{"formula": "Hf3C2N", "sg": "C2/m, monoclinic", "xc": "PET-OMAD-S (machine-learned potential)", "volume per atom [Å3/atom]": 12}
{"formula": "LuScO3", "sg": "R3m", "case": "+1.5% uniaxial strain along [0001]", "xc": "GGA-PBEsol", "volume per atom [Å3/atom]": 13}
{"formula": "ScAl2N3", "sg": "P63mc", "xc": "HSE06", "calculated smallest valence-to-conduction band gap at the same k-point [eV]": 4.553}
{"formula": "HfZrTa2Te8", "sg": "P2/m", "xc": "r2SCAN+D3(BJ)", "calculated band gap Eg [eV]": 0.0}
{"formula": "InGaSb2", "sg": "R-3m, rhombohedral", "xc": "GGA-PBE", "density of electronic states g(E) within roughly 0.2 eV on either side of the Fermi level [states/eV per atom]": 0.603, "average vF [10⁵ m/s]": 8.760}
{"formula": "α-Ga", "case": "+3.6% biaxial strain in the (100) plane, other dimensions held", "xc": "SevenNet-l3i5 (machine-learned potential)", "min. optical phonon freq. at Γ (imag. as negative) [cm^-1]": 44.89}
{"formula": "V2SiN2S2", "sg": "P-6m2, hexagonal", "xc": "GGA-PBE", "calculated band gap Eg [eV]": 0.0}
{"formula": "NbMoSeSTe2", "sg": "P3m1, trigonal", "xc": "PBEsol+SOC", "density of electronic states g(E) within roughly 0.2 eV on either side of the Fermi level [states/eV per atom]": 0.609}
{"formula": "Al2BN3", "case": "sheet, +2% biaxial strain in its plane", "xc": "r²SCAN", "strain-induced change in total energy [meV atom⁻¹]": 22.35, "mean in-plane stress (σxx + σyy)/2 (negative in compression) [N/m]": 4.742}
{"formula": "TaSi", "sg": "Cmmm, orthorhombic", "xc": "GGA-PBE", "density of electronic states g(E) within roughly 0.2 eV on either side of the Fermi level [states/eV per atom]": 0.404, "average vF [10⁵ m/s]": 8.378}
{"formula": "CSiO4", "sg": "P321, trigonal", "xc": "GGA-PBEsol", "ΔEf [eV/atom]": -1.7}
{"formula": "TaSbO5", "sg": "I4mm", "xc": "r2SCAN+rVV10", "remark": "doubtful", "hole effective mass (harmonic mean over directions) [mₑ]": 1.429}